First-principles data

the free ion's multiplets run on Cl1 Eu1 O4 Sb2 (P4/mmm) finished: free f ion's effective moment at 300 K = 3.1 μB
the free ion's multiplets run on Bi1 Sm3 (Pm-3m) finished: free f ion's effective moment at 300 K = 1.6 μB
the free ion's multiplets run on Sm2Bi (P-62m) finished: free f ion's effective moment at 300 K = 1.6 μB
the free ion's multiplets run on Ba3 O5 Te1 Yb2 (P4/mmm) finished: free f ion's effective moment at 300 K = 4.5 μB
the free ion's multiplets run on Dy1 Na2 Sc1 Se4 (R-3m) finished: free f ion's effective moment at 300 K = 10.6 μB
the free ion's multiplets run on SmZn2Al2 (I4/mmm) finished: free f ion's effective moment at 300 K = 1.6 μB
the free ion's multiplets run on C3 Ta1 U2 (R-3m) finished: free f ion's effective moment at 300 K = 3.7 μB
the free ion's multiplets run on double perovskite Ba2EuBiO6 (C2/m) finished: free f ion's effective moment at 300 K = 3.1 μB
the free ion's multiplets run on EuBi3O4Br4 (P4mm) finished: free f ion's effective moment at 300 K = 3.1 μB
the free ion's multiplets run on Eu1 Hf2 O6 Rb1 (P-31m) finished: free f ion's effective moment at 300 K = 3.1 μB
the free ion's multiplets run on CeIr2B2 (Fddd) finished: free f ion's effective moment at 300 K = 2.6 μB
the free ion's multiplets run on Co2 Pa1 Si2 (I4/mmm) finished: free f ion's effective moment at 300 K = 2.5 μB
the free ion's multiplets run on EuPdAs (P63/mmc) finished: free f ion's effective moment at 300 K = 7.9 μB
the free ion's multiplets run on Ba2EuSbO6 (I4/m) finished: free f ion's effective moment at 300 K = 3.1 μB
the free ion's multiplets run on Hg6 Si2 Sm7 (I4/mmm) finished: free f ion's effective moment at 300 K = 1.6 μB
the free ion's multiplets run on EuSeO3 (P-1) finished: free f ion's effective moment at 300 K = 7.9 μB
the free ion's multiplets run on EuBiO4 (C2/c) finished: free f ion's effective moment at 300 K = 3.1 μB
the free ion's multiplets run on O6 Sr2 Ta1 Yb1 (P21/c) finished: free f ion's effective moment at 300 K = 4.5 μB
the free ion's multiplets run on C1 N1 U2 (R-3m) finished: free f ion's effective moment at 300 K = 3.7 μB
the free ion's multiplets run on CeRu4Sb12 (Im-3) finished: free f ion's effective moment at 300 K = 2.6 μB
the free ion's multiplets run on O2 S1 Yb2 (P-3m1) finished: free f ion's effective moment at 300 K = 4.5 μB
the free ion's multiplets run on As2 Pd2 Sm1 (I4/mmm) finished: free f ion's effective moment at 300 K = 1.6 μB
the free ion's multiplets run on B2 Ce2 Ir5 (R-3m) finished: free f ion's effective moment at 300 K = 2.6 μB
the free ion's multiplets run on LiEu3N2 (R-3m) finished: free f ion's effective moment at 300 K = 3.1 μB
the free ion's multiplets run on CmTa4C5 (C2/m) finished: free f ion's effective moment at 300 K = 7.7 μB
the free ion's multiplets run on Np1 Os2 (Fd-3m) finished: free f ion's effective moment at 300 K = 3.8 μB
the free ion's multiplets run on CePt4Al4 (P4/nmm) finished: free f ion's effective moment at 300 K = 2.6 μB
the free ion's multiplets run on Eu2MoO4S2 (I-42m) finished: free f ion's effective moment at 300 K = 3.1 μB
the free ion's multiplets run on Br1 F1 Yb1 (P4/nmm) finished: free f ion's effective moment at 300 K = 0.00 μB
the free ion's multiplets run on Si1 Sm1 Zn1 (P63/mmc) finished: free f ion's effective moment at 300 K = 1.6 μB
the free ion's multiplets run on Cl1 Eu1 O1 (R-3m) finished: free f ion's effective moment at 300 K = 3.1 μB
the free ion's multiplets run on KNaEuNbO5 (P4/nmm) finished: free f ion's effective moment at 300 K = 3.1 μB